At the HSE06 (partly with r²SCAN force constants) + T-matrix and Boltzmann transport level, a C atom occupying a N lattice site in aluminum nitride (charge state +5, off-site C (interstitial–vacancy-like), free-carrier scattering neglected, directionally averaged) (remark: the same calculation in r2SCAN missed its lab check on dopants that give free carriers; the defect's scattering is probably a little low; rough, as it's largely extrapolated to long waves; the force constants are rough) shows a lattice thermal conductivity at 300 K for a defect concentration of 1 × 10²¹ cm⁻³ of 28.9 W/m·K.
According to r²SCAN + T-matrix and Boltzmann transport, a Zn atom occupying a Si lattice site in beta-silicon nitride (uncharged, 2 unpaired electrons per defect, mean over crystal directions) (remark: this method missed its lab check; leaves out scattering by the defect's spin or reorientation; may not be converged in the phonon mesh; rough, as it's largely extrapolated to long waves; this method makes the pure crystal's conductivity far too high; the force constants are rough; sensitive to a small gap between the defect's levels) has a lattice thermal conductivity at 300 K for a defect concentration of 1 × 10²¹ cm⁻³ of 24.3 W/m·K.
According to HSE06 (partly with r²SCAN force constants) + T-matrix and Boltzmann transport, a B atom occupying a Hf lattice site in monoclinic hafnia (charge state +3, off-site B (interstitial–vacancy-like), free-carrier scattering neglected, directionally averaged) (remark: the same calculation in r2SCAN missed its lab check on dopants that give free carriers; the defect's scattering is probably a little low; the host's anharmonic force constants fit less well than usual) has a lattice thermal conductivity (LTC) with 1 × 10^17 defects/cm^3 at T = 300 K of 13.0 W/m·K, a phonon thermal conductivity at 300 K and a defect density of 1 × 10¹⁸ cm⁻³ of 13.0 W/m·K, a phonon contribution to the thermal conductivity at 300 K with 1 × 10¹⁹ defects per cm³ of 12.4 W/m·K, a lattice contribution to the thermal conductivity at 300 K with 1 × 10²⁰ defects per cm³ of 9.01 W/m·K and a lattice thermal conductivity at 300 K for a defect concentration of 1 × 10²¹ cm⁻³ of 4.05 W/m·K.
According to PBEsol (partly with r²SCAN force constants) + T-matrix and Boltzmann transport, a Co atom occupying a Ga lattice site in gallium nitride (q = +2, defect density 1×10²⁰ cm⁻³, without phonon-carrier scattering, orientational average) (remark: the same calculation in r2SCAN missed its lab check on dopants that give free carriers; the defect's scattering is probably a little low; the change in the bonds probably reaches beyond the atoms calculated; from a small supercell, whose images affect the defect strongly) has a phonon thermal conductivity at 300 K with defect-induced force-constant changes but no mass difference of 153 W/m·K.
At the PBEsol (partly with r²SCAN force constants) + T-matrix and Boltzmann transport level, As on O's site in ZnInGaO4 (R3m) (ordered model, (1 Ga + 3 Zn)-coordinated O site, charge -1, no free-carrier scattering, averaged over directions) (remark: the same calculation in r2SCAN missed its lab check on dopants that give free carriers; the defect's scattering is probably a little low; the change in the bonds probably reaches beyond the atoms calculated; the real, disordered material conducts heat much less well) shows a lattice thermal conductivity (LTC) with 1 × 10^17 defects/cm^3 at T = 300 K of 22.7 W/m·K, a phonon thermal conductivity at 300 K and a defect density of 1 × 10¹⁸ cm⁻³ of 22.5 W/m·K, a phonon contribution to the thermal conductivity at 300 K with 1 × 10¹⁹ defects per cm³ of 21.1 W/m·K, a lattice contribution to the thermal conductivity at 300 K with 1 × 10²⁰ defects per cm³ of 16.1 W/m·K and a lattice thermal conductivity at 300 K for a defect concentration of 1 × 10²¹ cm⁻³ of 8.82 W/m·K.
At the r²SCAN + T-matrix and Boltzmann transport level, a Nb atom occupying a Ga lattice site in β-gallium(III) oxide (C2/m) (on the octahedral Ga site, q = +1, 1 unpaired e⁻, free-carrier scattering neglected, Nd = 1×10²⁰ cm⁻³, averaged over directions) (remark: this method missed its lab check on dopants that give free carriers; leaves out scattering by the defect's spin or reorientation) shows a phonon thermal conductivity at 300 K with the defect's mass mismatch but unchanged force constants of 18.5 W/m·K.
According to HSE06 (partly with r²SCAN force constants) + T-matrix and Boltzmann transport, an Ag atom occupying a Ge lattice site in zinc-blende GeSi (ordered approximant, net defect charge -1 e, 1×10²⁶ defects/m³, e-ph scattering omitted) (remark: the same calculation in r2SCAN missed its lab check on dopants that give free carriers; rough, as its electronic state depends on the k-points; the real, disordered material conducts heat much less well; the force constants are rough) has a phonon thermal conductivity at 300 K with the defect's mass mismatch but unchanged force constants of 97.5 W/m·K and a phonon thermal conductivity at 300 K with defect-induced force-constant changes but no mass difference of 33.3 W/m·K.
According to r²SCAN + T-matrix and Boltzmann transport, a Cr interstitial in 4H-silicon carbide (P6_3mc) (4H, defect charge +1, N_unpaired = 1, free carriers ignored, 1e20 cm^-3 defects) (remark: this method missed its lab check on dopants that give free carriers; the defect's scattering is probably a little low; leaves out scattering by the defect's spin or reorientation) has a lattice thermal conductivity perpendicular to the c axis at 300 K of 237 W/m·K and a lattice thermal conductivity along the c axis at 300 K of 200 W/m·K.
At the r²SCAN + T-matrix and Boltzmann transport level, a Cr atom occupying a Zn lattice site in zinc oxide (q = +1, S = 3/2, without phonon–carrier scattering, orientational average) (remark: this method missed its lab check on dopants that give free carriers; the defect's scattering is probably a little low; leaves out scattering by the defect's spin or reorientation) shows a lattice thermal conductivity (LTC) with 1 × 10^17 defects/cm^3 at T = 300 K of 48.1 W/m·K, a phonon thermal conductivity at 300 K and a defect density of 1 × 10¹⁸ cm⁻³ of 47.8 W/m·K, a phonon contribution to the thermal conductivity at 300 K with 1 × 10¹⁹ defects per cm³ of 45.6 W/m·K, a lattice contribution to the thermal conductivity at 300 K with 1 × 10²⁰ defects per cm³ of 34.1 W/m·K and a lattice thermal conductivity at 300 K for a defect concentration of 1 × 10²¹ cm⁻³ of 14.5 W/m·K.
According to HSE06 (partly with r²SCAN force constants) + T-matrix and Boltzmann transport, a W atom occupying a Ga lattice site in gallium arsenide (uncharged, spin magnetic moment 1 μB) (remark: the same calculation in r2SCAN missed its lab check; leaves out scattering by the defect's spin or reorientation; from a small supercell, whose images affect the defect strongly; the force constants are rough) has a lattice thermal conductivity (LTC) with 1 × 10^17 defects/cm^3 at T = 300 K of 46.1 W/m·K, a phonon thermal conductivity at 300 K and a defect density of 1 × 10¹⁸ cm⁻³ of 45.8 W/m·K, a phonon contribution to the thermal conductivity at 300 K with 1 × 10¹⁹ defects per cm³ of 42.4 W/m·K, a lattice contribution to the thermal conductivity at 300 K with 1 × 10²⁰ defects per cm³ of 28.1 W/m·K and a lattice thermal conductivity at 300 K for a defect concentration of 1 × 10²¹ cm⁻³ of 11.0 W/m·K.
According to r²SCAN + T-matrix and Boltzmann transport, substitutional Cr in carbon (Fd-3m) (defect charge +1, spin moment 1 μB, phonon-electron scattering not included) (remark: this method missed its lab check on dopants that give free carriers; leaves out scattering by the defect's spin or reorientation; rough, as its electronic state depends on the k-points; sensitive to a small gap between the defect's levels) has a lattice thermal conductivity (LTC) with 1 × 10^17 defects/cm^3 at T = 300 K of 2310 W/m·K, a phonon thermal conductivity at 300 K and a defect density of 1 × 10¹⁸ cm⁻³ of 2110 W/m·K, a phonon contribution to the thermal conductivity at 300 K with 1 × 10¹⁹ defects per cm³ of 1370 W/m·K and a lattice contribution to the thermal conductivity at 300 K with 1 × 10²⁰ defects per cm³ of 469 W/m·K.
According to HSE06 (partly with r²SCAN force constants) + T-matrix and Boltzmann transport, a Mg interstitial in rutile germania (q = +2, defect density 1×10²⁰ cm⁻³, without phonon-carrier scattering, orientational average) (remark: the same calculation in r2SCAN missed its lab check on dopants that give free carriers; the defect's scattering is probably a little low) has a LTC at 300 K with the defect modelled as massless and altering only the interatomic force constants of 33.6 W/m·K.
According to r²SCAN + T-matrix and Boltzmann transport, a Sn atom occupying a Zn lattice site in zinc telluride (neutral, off-site Sn, vacancy–interstitial-like, defect concentration 1×10²⁰ cm⁻³) (remark: this method missed its lab check) has a kL (T = 300 K, boundary scattering length 20 nm) of 2.16 W/m·K, a kL (T = 300 K, boundary scattering length 100 nm) of 3.73 W/m·K and a kL (T = 300 K, boundary scattering length 1000 nm) of 6.15 W/m·K.
At the r²SCAN + T-matrix and Boltzmann transport level, interstitial Al in BN (F-43m) (charge +1, no free-carrier scattering) (remark: this method missed its lab check on dopants that give free carriers; the defect's scattering is probably a little low) shows a lattice thermal conductivity (LTC) with 1 × 10^17 defects/cm^3 at T = 300 K of 809 W/m·K, a phonon thermal conductivity at 300 K and a defect density of 1 × 10¹⁸ cm⁻³ of 763 W/m·K, a phonon contribution to the thermal conductivity at 300 K with 1 × 10¹⁹ defects per cm³ of 542 W/m·K and a lattice contribution to the thermal conductivity at 300 K with 1 × 10²⁰ defects per cm³ of 222 W/m·K.
According to PBEsol (partly with r²SCAN force constants) + T-matrix and Boltzmann transport, a C interstitial in bixbyite indium(III) oxide (Ia-3) (q = +4, defect density 1×10²⁰ cm⁻³, without phonon-carrier scattering) (remark: the same calculation in r2SCAN missed its lab check on dopants that give free carriers; the defect's scattering is probably a little low) has a LTC at 300 K with the defect modelled as massless and altering only the interatomic force constants of 8.15 W/m·K.
According to PBEsol (partly with r²SCAN force constants) + T-matrix and Boltzmann transport, a Fe interstitial in indium nitride (charge state +2, 4 unpaired electrons, free-carrier scattering neglected, defect concentration 1 × 10²⁰ cm⁻³, directionally averaged) (remark: the same calculation in r2SCAN missed its lab check on dopants that give free carriers; the defect's scattering is probably a little low; leaves out scattering by the defect's spin or reorientation; the host's gap nearly or wholly closes in this functional) has a kL (T = 300 K, boundary scattering length 20 nm) of 8.27 W/m·K, a kL (T = 300 K, boundary scattering length 100 nm) of 16.3 W/m·K and a kL (T = 300 K, boundary scattering length 1000 nm) of 30.4 W/m·K.
According to HSE06 (partly with r²SCAN force constants) + T-matrix and Boltzmann transport, the Se vacancy in zinc selenide (q = +2, defect density 1×10²⁰ cm⁻³, without phonon-carrier scattering) (remark: the same calculation in r2SCAN missed its lab check on dopants that give free carriers; the defect's scattering is probably a little low; a lower structure may have been missed; this charge state may not be the stable one) has a kL (T = 300 K, boundary scattering length 20 nm) of 2.84 W/m·K, a kL (T = 300 K, boundary scattering length 100 nm) of 4.56 W/m·K and a kL (T = 300 K, boundary scattering length 1000 nm) of 6.76 W/m·K.